DFT results

PBEsol predicts that LaYNb2O8 (C2) has a crystallographic density D$_{x}$ of 5.844 g/cm3, an average nearest-neighbor distance of 1.963 Å, an a of 7.119 Å, a b-axis lattice constant of 11.16 Å, a c of 5.111 Å and an interaxial angle β in the conventional cell of 130.7 degrees.